formula	system	theory	remark	result
wurtzite GaN	B_Ga-V_Ga, charge -2, spin 1/2, about C1 symmetry, nucleus: N with 1 B at 1.60 Å and 2 Ga at 1.99 to 2.00 Å, with the most spin	hybrid DFT (HSE06)	-	local p-channel spin population (PAW-sphere projection) 0.553 electrons
amorphous InGaZnO4 (a-InGaZnO4)	O atom (bonded to 1 In and 2 Ga; 2.88 Å from the defect) at an O vacancy holding two H (charge 0; as two H on metals; the missing O was bonded to 3 In and 1 Ga; nearest metals Ga at 1.7 Å, In at 2.1 Å, In at 2.3 Å, In at 2.6 Å and Zn at 3.4 Å)	DFT (r2SCAN)	not checked against measurements; a learned potential made the glass; with the core hole its sign may differ	O 1s XPS binding energy shift (initial-state approximation) referenced to the mean of all O sites in the defect-free film 0.31 eV; O 1s binding energy shift in the initial-state approximation, relative to the same atom without the defect 0.06 eV
hydroxylated α-Al2O3(0001) termination with 15.3 μ-OH/nm²	F atom (bonded to Si; accepting an H bond from O; one of 2 alike) of intact adsorbed SiF2, coverage 0.73 per nm²	PBEsol ΔSCF on r2SCAN+rVV10 geometries	its lab check passed, but had no case like this	binding energy Eb of the fluorine 1s level with respect to the vacuum level of the surface without adsorbates (calibrated to one measured line) 689.96 eV
manganese at the Σ13 (510) symmetric tilt boundary about the [001] axis in fcc copper	substituting for Cu, 3.07 solute atoms per nm²	r2SCAN + Landauer transport	this method missed its lab check on pure metals' clean boundaries; what a magnetic solute adds depends strongly on the functional; may not be converged	spin-up specific resistance 0.236 fΩ m²; RA of the spin-down channel alone 0.364 fΩ m²